Computed values

crystal; space group; case; theory; exfoliation energy in HSE06+MBD-FI [meV/Å²]
Ge2SiH; P1; scheme: MBD-FI, parts: layers; HSE06+MBD-FI (on r²SCAN+rVV10's structures); 14.6